1. tetragonal P4mm PbTiO3(001) ferroelectric capacitor with Pt(001) electrodes under short-circuit boundary conditions, 17 cation planes thick, ending in TiO2, fcc Pt strained to fit the film, abrupt single-domain model, with Sn in place of all the outermost cations at its top interface, polarized away from the top interface, at the interface that the polarization points away from: r2SCAN+rVV10 (remark: not checked against measurements) 2D density of O(film)···Pt(electrode) close contacts 13.3 per nm², shortest O(film)–Pt(electrode) distance 2.13 Å, average length of interfacial contacts between O atoms of the film and Pt atoms of the electrode 2.13 Å, 2D density of Sn(film)···Pt(electrode) close contacts 26.6 per nm², shortest Sn(film)–Pt(electrode) distance 3.29 Å, average length of interfacial contacts between Sn atoms of the film and Pt atoms of the electrode 3.29 Å
2. gas-phase dissociation Ir(MeCp)(cod) → Ir(MeCp) + cod, cod: 1,5-cyclooctadiene: PBE0-D3(BJ)//ωB97X-D3(BJ) (remark: not checked against measurements) dissociation energy at 0 K 5.37 eV
3. the gas-phase reaction [LaH3]2 → 2 LaH3: r2SCAN-D4//PBE0-D3(BJ) (remark: not checked against measurements) Δ_dissH(298 K) 310.2 kJ/mol
4. bare Pt(111), reaction MoOCl4 → MoOCl3* + Cl*, 1.07 nm² cell: rev-vdW-DF2//r2SCAN+rVV10 (remark: not checked against measurements; its electronic state is in doubt) ΔE_rxn (separated reactants → adsorbed products) -2.10 eV
5. Sr2TiO4 (Ruddlesden-Popper), (001) film at +3% biaxial strain, space group Aea2, the ideal Ruddlesden-Popper cell's axes a ≤ b: GGA-PBEsol (remark: not checked against measurements; functionals give different space groups) lattice parameter a 3.988 Å, lattice parameter b 3.988 Å, c 12.234 Å, volume per formula unit 97.29 Å³, average cation–anion–cation bond angle between linked octahedra 174.9 deg
6. amorphous phase of In-Ga-Zn-O with 1:1:4 cation stoichiometry, O atom (neighbours Ga at 1.81 Å (which has 4 O), Zn at 1.94 Å (4 O), Ga at 1.98 Å (4 O); 2.94 Å from the defect) at an O vacancy (charge 0; the missing O was bonded to 1 In, 1 Ga and 2 Zn; nearest metals Ga at 1.6 Å, Zn at 1.7 Å, In at 2.4 Å, Zn at 2.6 Å and Zn at 3.3 Å): r2SCAN with a full core hole (remark: such values missed their lab check; a learned potential made the glass) O K-edge absorption onset shift relative to the same atom without the defect -0.56 eV, O K-edge absorption centroid shift relative to the same atom without the defect -0.07 eV
7. hydrogenated amorphous silicon carbonitride (a-SiCN:H, 39 at.% H, Si36N22C28H54 cell), reaction Si-CH3 + NH3 → Si-NH2 + CH4 of one molecule with one Si-CH3 bond, before reaction, with the molecule adjacent to one 1.86 Å bond selected for low transition-state energy, the Si under attack bound to 2 N and 2 C, the leaving C to 3 H and 1 Si at 110°, 111° and 112° from the bond: r2SCAN+rVV10 (remark: the glass is a bond-switching model) Si(attacked)–C(leaving) distance 1.86 Å, distance between the attacked Si and the N of the molecule 4.01 Å, N(molecule)–H(transferred) distance 1.02 Å, distance between the leaving C and the transferred H 4.32 Å
8. hydroxylated monoclinic HfO2(-111), with 2.3 terminal OH and 2.3 bridging OH per nm², band of the antisymmetric deformation of CH3 bonded to Si (6 modes per cell) at the reacting site after the step O-H* + SiMe3(NMe2) → O-SiMe3* + HNMe2, 1.3 nm² cell: r2SCAN+rVV10 (remark: not checked against measurements; the product may have lower forms) per-cell infrared absorption intensity for light polarized normal to the surface 9.4 km/mol
9. 4H-SiC (space group P63mc), interstitial B, in the lowest form on its migration path: HSE (remark: a rival form or path lies close; not checked against measurements) relaxation volume at charge +3, Fermi level at the top of the valence band 1.3 Å³, trace of the relaxation volume tensor for q = +3, EF at the CBM 2.5 Å³
10. Ru/Si-terminated CsCl-structured RuSi(110) with adsorbed cyclo[CH2CH2CH2CH2CH2]: rev-vdW-DF2 change in zero-point energy upon adsorption -0.04 eV, q_Bader(ads) 0.00 e, ΔWF on adsorption, 0.97 nm² per adsorbate -0.64 eV, top harmonic vibrational frequency of the adsorbed species 2997 1/cm
11. InGaZnO4 (amorphous, low density, 4.75 g/cm³), In atom (bonded to 5 O at 2.06 to 2.23 Å), quenched, defect-free, sample ID 1: r²SCAN (remark: such values missed their lab check, which had only other elements; a learned potential made the glass) C_Q (e²qQ/h) of ¹¹⁵In 427 MHz, EFG asymmetry parameter η 0.02
12. beta-silicon nitride, Ca-for-Si substitution (Ca_Si): HSE (remark: the host's gap may be too narrow) transition level ε(0/-) measured from the VBM 1.01 eV, transition level ε(0/-) measured down from the CBM 4.76 eV, transition level ε(-/2-) measured from the VBM 1.80 eV, transition level ε(-/2-) measured down from the CBM 3.97 eV
13. an isolated pair of neutral F and Mn atoms, lowest electronic state found, relative to the separate atoms: scalar-relativistic r2SCAN (remark: not checked against measurements) pair interaction energy at an interatomic distance of 1.5 Å -3.233 eV
14. reaction Ti(N(CH3)2)4* → Ti(CH3NCH2)(N(CH3)2)3* + H* on Si-terminated C49-TiSi2(021) (axes a < c < b): optB88-vdW//rev-vdW-DF2 (remark: this method puts whole depositions too far uphill) ΔE of reaction with adsorbates at infinite separation -0.60 eV
15. antipolar orthorhombic (Pbca) ZrO2 with La on 6.25% of the cation sites, Al on 6.25% of the cation sites and compensating vacancies on 3.12% of the O sites, stress-free, one quasi-random Zr28La2Al2O62 cell: r2SCAN+rVV10 effective coordination number of oxygen 3.3, average bond length of O 2.130 Å
16. interstitial F in non-crystalline In-Zn oxide of metal ratio In:Zn = 1:3, fluoride bridging three Zn atoms when the charge is -1, Zn–F bonds 2.09 Å, 2.10 Å and 2.21 Å long, EF at the conduction band bottom, F chemical potential taken from ½F2: DD-PBE0 (remark: a learned potential made the glass; not checked against measurements; one site in one model) charged-state formation energy (q = -1) -3.09 eV
17. am-In2O3, O atom (bonded to 4 In; 2.90 Å from the defect) at an O vacancy (charge 0; the missing O was bonded to 3 In; nearest metals In at 1.5 Å, In at 1.8 Å, In at 3.0 Å, In at 3.6 Å and In at 3.7 Å): r²SCAN (remark: such values missed their lab check; a learned potential made the glass) C_Q (e²qQ/h) of ¹⁷O 2.84 MHz, EFG asymmetry parameter η 0.66
18. interstitial hydrogen near the interface between amorphous Al2O3 and the underlying amorphous InGaZnO4, within amorphous InGaZnO4, 1.7 Å off interface 1, attached to 1 O in charge state q = +1, to 2 In in charge state q = -1: HSE (remark: one site in one model; one charge is only metastable; the glass itself may hold the carrier; its depth differs with its charge; this method missed its lab check; includes rebonding) ΔQ (+1/-1) 8.7 amu^½ Å
19. a 6-layer stack of InSe in AbbA BccB AbbA BccB AbbA BccB stacking, sites lettered from the bottom, anions in capitals: optB86b-vdW (remark: not checked against measurements) perpendicular separation of neighbouring atomic planes across the gap between layers 1 and 2 from the bottom 3.012 Å, perpendicular separation of neighbouring atomic planes across the gap between layers 2 and 3 from the bottom 3.007 Å, perpendicular separation of neighbouring atomic planes across the gap between layers 3 and 4 from the bottom 3.005 Å, perpendicular separation of neighbouring atomic planes across the gap between layers 4 and 5 from the bottom 3.007 Å, perpendicular separation of neighbouring atomic planes across the gap between layers 5 and 6 from the bottom 3.014 Å
20. single-layer MoS2 with an amorphous SiO2 overlayer, Si atom (bonded to 4 O at 1.61 to 1.62 Å; 7.1 Å into the amorphous SiO2 from the interface) in a stack: HSE06 ΔSCF on HSE06+D3(BJ) geometries (remark: atoms' shifts narrowly missed their lab check; one small model of the interface; the frozen core made Si's shifts 12% too large in test molecules) ΔBE(Si 2p) vs. the amorphous SiO2 interior mean -0.08 eV
21. all-amorphous HfO2-on-In2O3 stack, O vacancy with added NH (charge 0; 1.0 Å into the amorphous In2O3 from the interface; nearest its centre are H at 0.5 Å, N at 0.5 Å and In at 2.3 Å) in a stack: PBEsol on HSE06 geometries (remark: atoms' shifts narrowly missed their lab check; one small model of the interface) change in initial-state In 3d binding energy caused by the defect at one atom 3.4 Å from its centre 0.02 eV, change in initial-state O 1s binding energy caused by the defect at one atom 3.4 Å from its centre -0.12 eV, initial-state ΔBE(O 1s) due to the defect (avg. of 2 atoms, 3.5 Å from defect center) -0.03 eV, change in initial-state In 3d binding energy caused by the defect at one atom 3.6 Å from its centre 0.05 eV, change in initial-state O 1s binding energy caused by the defect at one atom 3.6 Å from its centre 0.01 eV, initial-state ΔBE(In 3d) due to the defect (avg. of 2 atoms, 3.8 Å from defect center) 0.01 eV
22. aluminum nitride, N vacancy (V_N), net magnetization 1 μB (q = +2), 0 μB (q = +1): HISS (remark: such barriers missed their lab check, and real ones can be far lower) height of the crossing point above the initial-state minimum in the configuration coordinate diagram, hole capture at q = +1 0.02 eV, activation barrier for capture of a hole at charge +1, Marcus model 0.01 eV
23. Mo(110), with half a layer of O in threefold hollows (2×1), surface Mo atom (bonded to 2 O and 10 Mo, and to Cl of the adsorbate; 1.1 Å below the adsorbate-free surface's top heavy atom) beside reacted BCl3 (split into BCl2 (on Mo and O) and Cl (on Mo)), coverage 0.89 per nm²: r2SCAN+rVV10 (remark: other products may be lower) min. Mo-O bond distance 2.08 Å, max. Mo-O bond distance 2.10 Å, smallest bonded Mo–Mo distance 2.69 Å, longest Mo–Mo bond 3.18 Å, surface–adsorbate Mo–Cl bond length 2.56 Å
24. CO adsorbate on Ru(10-11): r2SCAN+rVV10//rev-vdW-DF2 (remark: the same calculation in rev-vdW-DF2 missed its lab check) surface binding energy of the adsorbate, Eb (negative if bound) -2.37 eV, formation energy referenced to gas-phase CH4, H2O and H2 0.70 eV
25. a Se vacancy near the interface of amorphous HfO2 on monolayer WSe2, 1.6 Å into the monolayer WSe2 from interface 1: HISS (remark: one site in one model; shallow levels aren't counted) equilibrium charge state at EF = E_VBM of monolayer WSe2 0.00 e, lowest-energy charge state when the Fermi level is at the conduction band edge of the WSe2 monolayer -2 e
26. amorphous indium zinc oxide with an atomic In:Zn ratio of 5:1, O atom (bonded to 3 In and 1 Zn; 2.59 Å from the defect) at an O vacancy holding one H (charge +1; as H on metal; the missing O was bonded to 4 In and 1 Zn; nearest metals Zn at 1.9 Å, In at 2.4 Å, In at 2.6 Å, In at 2.8 Å and In at 2.8 Å): r²SCAN (remark: such values missed their lab check; a learned potential made the glass) C_Q (e²qQ/h) of ¹⁷O 3.64 MHz, EFG asymmetry parameter η 0.60
27. N on the O site of o-Hf0.5Zr0.5O2 sandwiched between TiN(111) electrodes having 5.6 more O per nm², distance to the outermost electrode plane 1.5 Å, interface 1, neighbours: 2 Hf, 3 Ti, sheet density 6.3×10¹³ cm⁻²: GGA-PBEsol (remark: one site in one model) Bader electrons gained by the electrode from the defect -0.34, Bader charge of the N atom -1.73 e
28. interstitial H near the monoclinic HfO2(001)/amorphous SiO2 interface, within amorphous SiO2, 0.9 Å off interface 1, attached to 1 O in charge state q = +1, to 1 Si in charge state q = -1: HSE (remark: one site in one model; shallow levels aren't counted) stable charge state with the Fermi level at the VBM of monoclinic HfO2 1 e, charge state of lowest formation energy, Fermi level at the CBM of monoclinic HfO2 -1 e
29. Si2N2O in non-crystalline form, one H2 molecule, most stable site in a single supercell, center 2.46 Å from the nearest unperturbed host atom, shortest guest–host distance d(H–O) = 2.21 Å, static: r2SCAN+rVV10 (remark: a learned potential made the glass) net molecular charge (Bader) 0.00 e, guest molecule bond length 0.747 Å, maximum host-atom displacement 0.05 Å, ΔE_strain of the amorphous host 0.02 eV
30. complex of one oxygen vacancy and one added nitrogen atom near the boundary between an amorphous Al2O3 film and bixbyite-phase In2O3(001), distance to interface 1: 2.4 Å, bixbyite In2O3 side: HSE (remark: one site in one model) net spin magnetic moment in charge state +1 0.00 μ_B, closest-neighbor bond length of the N atom, to O, charge state +1 1.536 Å, IAO partial charge on N (charge state +1) -0.57 e
31. the aqueous cleavage of the Si-Si bond of SiH2(SiH3)-SiH3 (a cluster model of silicon) by F⁻, 1 further explicit water, etchant at 1 mol/L, associative path: PBE0-D3(BJ)/SMD//B3LYP-D4 (remark: this method missed its lab check; with so few waters the separated reactants lie too high, so the etchant seems too reactive) free energy of the H-transfer transition state TS4 relative to the isolated reactants at 25 °C 62.2 kJ/mol, relative Gibbs energy of the post-reaction complex (25 °C, separated reactants as zero) -34.0 kJ/mol
32. gas-phase ion-pair formation e⁻ + ZrCl(OMe)2 → ZrCl(OMe)⁺ + OCH3⁻ + e⁻: ωB97M-V//ωB97X-D3(BJ) (remark: not checked against measurements) Eth (thermochemical, 0 K) 10.15 eV